Simulation summary

| crystal | symmetry | case | theory | remark | result |
|---|---|---|---|---|---|
| homogeneous gas reaction in which SiH2I2 and In(CH3)3 swap ligands to yield SiHI2CH3 and InH(CH3)2 | - | - | ωB97M-V//ωB97X-D3(BJ) | not checked against measurements; part of the path wasn't followed, so the barrier may be higher | transition-state enthalpy at 298 K (relative to the separated reactants, singlet path) 73.6 kJ/mol |
| amorphous GeO2 | - | reaction Ge-O + HBr → Ge-Br + H-O of one molecule with one Ge-O bond, at one 1.76 Å bond picked as typical, with the attacked Ge bonded to 4 O, and the leaving O to 2 Ge at an angle of 116° to the bond | r2SCAN+rVV10 | this method missed its lab check on reaction energies; a learned potential made the glass; the attacked bond doesn't fully break | reaction energy (from the free gas and the empty glass, negative if favourable) 0.41 eV |
| single Co adatom on Zn-substituted Cu(111) (Zn in 1/4 of the top layer) | - | - | r2SCAN+rVV10 | the added element's arrangement is assumed | distance to the nearest Cu atom (at the easiest hop's saddle) 2.29 Å; height above the clean surface's outermost atom (at the easiest hop's saddle) 1.71 Å; Bader charge (at the easiest hop's saddle) 0.18 e; magnitude of its Hirshfeld spin moment (at the easiest hop's saddle) 2.13 μB |
| Cu diffusion in bulk Ru | - | - | RPBE | the same calculation in r2SCAN missed its lab check | activation energy including any defect formation 4.43 eV |
| a-GeS2 | - | reaction Ge-S + H2 → Ge-H + H-S of one molecule with one Ge-S bond, at one 2.25 Å bond picked for a low transition state, with the attacked Ge bonded to 4 S, and the leaving S to 2 Ge at an angle of 104° to the bond | rev-vdW-DF2 on r2SCAN+rVV10 geometries | the same calculation in r2SCAN+rVV10 missed its lab check on reaction energies; a learned potential made the glass; other bonds change too; includes a lasting rearrangement of the glass | reaction energy (from the free gas and the empty glass, negative if favourable) -0.05 eV |
| Rh atom inserted into amorphous SnO2 | - | charge +3, mean over cells | r²SCAN | a learned potential made the glass; charge or spin leaves the guest in some cells | Bader charge of Rh (at the start of migration) 1.48 e; net spin moment (at the start of migration) 1 μB; distance from Rh to its nearest atom (at the start of migration) 1.93 Å; strain energy of the glass (at the start of migration) 4.53 eV |
| bare bixbyite In2O3(111) | - | O atom (bonded to H and C, and to In of the surface; donating an H bond to O) of intact adsorbed iPrOH, coverage 0.56 per nm² | r2SCAN+rVV10 | - | bond length O-H 1.00 Å; bond length O-C 1.45 Å; bond length O-In (to the surface) 2.39 Å; hydrogen-bond length from H to its acceptor (donated to O) 1.77 Å; height above the adsorbate-free surface's top heavy atom 0.9 Å |
| clean W(110) | - | N atom (bonded to 3 C, and to W of the surface) of intact adsorbed NEt3, coverage 0.88 per nm² | RPBE ΔSCF on r2SCAN+rVV10 geometries | its lab check passed, but had no case like this | core-level N 1s binding energy (from the Fermi level, calibrated to one measured line) 400.07 eV |
| pristine (-111) facet of m-HfO2 | - | recoil ejection of O from the surface, kick along the outward normal to the O atom, which has 4 O-Hf bonds to the surface and lies 1.94 Å below the highest atom, 1.31 nm² cell at 0 K, one trajectory after a recoil of 13.7 eV | r2SCAN molecular dynamics | - | force pulling the O back (at 4.26 fs) 3.92 eV/Å; force pulling the O back (at 8.87 fs) 4.70 eV/Å; force pulling the O back (at 13.15 fs) 5.21 eV/Å; force pulling the O back (at 19.19 fs) 2.00 eV/Å; force pulling the O back (at 26.17 fs) 2.28 eV/Å; force pulling the O back (at 32.69 fs) 2.07 eV/Å |
| coherent, periodic (111) multilayer of perovskite-phase BaTiO3 and BaSnO3 | - | 2 and 2 cation planes in turn, stress-free, space group R-3m, pseudocubic axes a ≤ b ≤ c, single domain at 0 K and fixed strain | LDA | the same calculation in r2SCAN+rVV10 missed its lab check | permittivity between fields of ±1 MV/cm (normal to the layers) 37.2; polarization induced by 1 MV/cm (normal to the layers) 3.20 μC/cm²; energy density stored at 1 MV/cm (normal to the layers) 1.59 J/cm³ |
| gaseous iPrCp | - | name: isopropylcyclopentadienyl radical | G0W0@ωB97X-D3(BJ)//ωB97X-D3(BJ) | not checked against measurements | binding energy of occupied level 1 (counted from the highest, with levels of like energy grouped) 8.2 eV; binding energy of occupied level 2 (counted from the highest, with levels of like energy grouped) 8.3 eV; binding energy of occupied level 3 (counted from the highest, with levels of like energy grouped) 11.7 eV; binding energy of occupied level 4 (counted from the highest, with levels of like energy grouped) 11.9 eV; binding energy of occupied level 5 (counted from the highest, with levels of like energy grouped) 12.0 eV; binding energy of occupied level 6 (counted from the highest, with levels of like energy grouped) 12.2 eV |
| wurtzite beryllia | #186 | Zn hopping between interstitial positions, path: the lowest for long-range travel within one plane, charge 0 | HSE06 | a rival form or path lies close; not checked against measurements | migration volume (positive if pressure raises the barrier) 1.9 Å³; slope of the migration barrier with tensile biaxial strain in the (001) plane 30 meV/%; slope of the migration barrier with tensile strain under uniaxial stress along [100] (minimum over orientations) -21 meV/%; slope of the migration barrier with tensile strain under uniaxial stress along [100] (maximum over orientations) 31 meV/% |
| Ir growth on Ir(100) by thermal ALD with alternating (EtCp)Ir(cod) and H2 pulses | - | doses: 10 Pa for 2 s then 100 Pa for 10 s, with 5 s purges, cod: 1,5-cyclooctadiene | a mean-field microkinetic model on optB88-vdW//rev-vdW-DF2 (worse than guessing on published processes) | this model missed its lab check; the model has no sink for the precursor's carbon, so any that stays limits growth; no sign that the precursor is stable | highest temperature of the ALD window (scanned from 50 to 400 °C) 400 °C |
| layered hexagonal GaN co-doped with 25 cat% Be and 25 cat% Hf, held flat | - | stress-free, one quasi-random Ga24Be12Hf12N48 cell | LDA | not checked against measurements | energy relative to the wurtzite phase 213.4 meV per formula unit |
| α-gallium(III) nitride | - | Li replacing Ga paired with Mn replacing Ga, charge +1, spin 1/2, about Cs symmetry, nucleus: N with 3 Ga at 1.94 Å, 5.13 Å from the atom with the most spin | r2SCAN on HSE06 geometries | the ground state is unsure; may not be the lowest state of this charge; may be spin-contaminated; in a test radical the isotropic part was over 25% off the all-electron value | isotropic ¹⁴N hyperfine coupling a -49.5 MHz; axial ¹⁴N hyperfine coupling b (A∥ = a + 2b) -33.6 MHz |
| reactant complex of the gas-phase abstraction Ir(EtCp)(CO)2 + Cl → Ir(cyclo[C(CH2CH2)CHCHCHCH])(CO)2 + HCl | - | doublet | ωB97X-D3(BJ) | - | C-H distance (bond that the reaction breaks) 1.10 Å; C-H Mayer bond order (bond that the reaction breaks) 0.96; Cl-H distance (bond that the reaction forms) 2.98 Å; Cl-H Mayer bond order (bond that the reaction forms) 0.00 |